First-principles data

compound  functional  remark  result
asymmetric 48.9° grain boundary (1 -4 0)/(-10 -2 7) (Σ51) in L12 Al3Li  r²SCAN  not checked against measurements  grain boundary energy 0.59 J/m²
asymmetric 48.9° grain boundary (1 -4 0)/(-10 -2 7) (Σ51) in fcc Cu  RPBE  not checked against measurements  grain boundary energy 0.8 J/m²
Σ9 (111)/(-1-15)[1-10] asymmetric tilt grain boundary in bcc W  RPBE  the same calculation in r2SCAN missed its lab check  grain boundary energy 2.585 J/m²
Σ61 (650)[001] symmetric tilt grain boundary in diamond-cubic Si  GGA-PBEsol  not checked against measurements; may depend on the cell's size  grain boundary energy 0.521 J/m²
asymmetric 70.5° tilt grain boundary about [110], (0 0 1)/(-2 2 1) in bcc Mo  RPBE  not checked against measurements  grain boundary energy 1.25 J/m²
asymmetric grain boundary in MnP-type NiSi with boundary planes (2 -3 5) and (-1 0 -1) and a misorientation angle of 104°  r²SCAN  not checked against measurements; may depend on the cell's size  grain boundary energy 0.93 J/m²
the asymmetric 48.2° grain boundary (5 -7 1)/(-1 -1 1) (Σ15) in CsCl-type NiAl  r²SCAN  not checked against measurements  grain boundary energy 1.3 J/m²
(40-43) twin GB in MoP (WC prototype)  r²SCAN  not checked against measurements  grain boundary energy 1.751 J/m²; excess volume per area, ΔV/A 0.29 angstrom
Σ19 (116)[1-10] symmetric tilt grain boundary in fcc Ir  r²SCAN  this method missed its lab check; may include another fault beside the boundary; may depend on the cell's size  grain boundary energy 1.715 J/m²; excess volume per area, ΔV/A 0.32 angstrom
(9 2 -1)/(-4 3 -19) asymmetric GB (θ = 88°) of MoSi₂ (C11b)  GGA-PBEsol  not checked against measurements  grain boundary energy 2.24 J/m²
asymmetric 45.0° grain boundary (4 -4 1)/(-1 -14 10) (Σ99) in CsCl-type RuAl  GGA-PBEsol  not checked against measurements  grain boundary energy 1.79 J/m²
fcc Au bicrystal boundary of Σ3 asymmetric tilt type, (110)∥(114), tilt axis [1-10]  r²SCAN  this method missed its lab check  grain boundary energy 0.192 J/m²; excess volume per area, ΔV/A 0.19 angstrom
symmetric tilt grain boundary on the (105) plane about the [010] axis in WSi₂ (C11b structure)  RPBE  not checked against measurements  grain boundary energy 1.630 J/m²
the Σ5 (001) twist grain boundary in rock-salt HfN  GGA-PBEsol  not checked against measurements  grain boundary energy 2.248 J/m²
Σ3 [1-10]((331)/(5 5 11)) asymmetric tilt GB of fcc Rh  GGA-PBEsol  the same calculation in r2SCAN missed its lab check  grain boundary energy 0.728 J/m²
the (30-32) twin boundary in WC-type WC  r²SCAN  not checked against measurements  grain boundary energy 3.554 J/m²; excess volume per area, ΔV/A 0.13 angstrom
Σ17 (410)[001] symmetric tilt grain boundary in L12 Al3Sc  r²SCAN  not checked against measurements  grain boundary energy 0.889 J/m²; excess volume per area, ΔV/A 0.21 angstrom
the Σ27 (552)[1-10] symmetric tilt grain boundary in bcc Fe  RPBE  the same calculation in r2SCAN missed its lab check  grain boundary energy 1.629 J/m²
[1-10] symmetric tilt grain boundary Σ19(331) in bcc niobium  GGA-PBEsol  the same calculation in r2SCAN missed its lab check; may depend on the cell's size  grain boundary energy 1.230 J/m²
twin boundary on (10-14) in WC-type TaN  RPBE  not checked against measurements; a lower structure may exist  grain boundary energy 2.013 J/m²
Σ75 (7-51)[11-2] symmetric tilt grain boundary in CsCl-type IrAl  GGA-PBEsol  not checked against measurements  grain boundary energy 1.550 J/m²
the Σ3 (110)/(114)[1-10] asymmetric tilt grain boundary in fluorite CoSi2  GGA-PBEsol  not checked against measurements; may include another fault beside the boundary; a lower structure may exist; may depend on the cell's size  grain boundary energy 1.067 J/m²
Σ67(337)[1-10] symmetric tilt grain boundary of fcc Ag  RPBE  the same calculation in r2SCAN missed its lab check; a lower structure may exist; may depend on the cell's size  grain boundary energy 0.296 J/m²
Sigma 3 (55-1)/(117)[1-10] asymmetrical tilt GB in MgO with the NaCl structure  r²SCAN  not checked against measurements  grain boundary energy 2.283 J/m²; GB excess volume per unit area 0.61 angstrom
Σ9 (111)/(-1-15)[1-10] asymmetric tilt grain boundary in fluorite NiSi2  r²SCAN  not checked against measurements; a lower structure may exist  grain boundary energy 0.74 J/m²; excess volume per area, ΔV/A 0.54 angstrom
the (10-11)[1-210] symmetric tilt grain boundary in hcp Ru  GGA-PBEsol  the same calculation in r2SCAN missed its lab check  grain boundary energy 0.620 J/m²
asymmetric 40.5° grain boundary (5 -14 3)/(-5 -13 6) (Σ23) in bcc Ta  RPBE  not checked against measurements  grain boundary energy 1.28 J/m²
(312) twin boundary in θ-CuAl2  r²SCAN  not checked against measurements; may include another fault beside the boundary  grain boundary energy 0.327 J/m²; excess volume per area, ΔV/A -0.02 angstrom
Σ13 (431)[-111] symmetric tilt grain boundary in rock-salt TiN  RPBE  not checked against measurements  grain boundary energy 2.092 J/m²
asymmetric 74° grain boundary (-2 -8 5)/(6 -2 9) in L10 TiAl  RPBE  not checked against measurements; a lower structure may exist; sensitive to the k-points  grain boundary energy 0.74 J/m²
asymmetric 61.9° grain boundary (1 -5 5)/(-7 -1 1) (Σ17) in CsCl-type RhAl  GGA-PBEsol  not checked against measurements  grain boundary energy 1.76 J/m²
Σ3 [1-10]((771)/(113)) asymmetric tilt GB of fcc Al  GGA-PBEsol  the same calculation in r2SCAN missed its lab check  grain boundary energy 0.265 J/m²